DFT results

1. SrAl2GeO6 in C2/c, at 300 K: r²SCAN frequency below which heat is carried (50%) 63 cm-1, frequency below which heat is carried (90%) 344 cm-1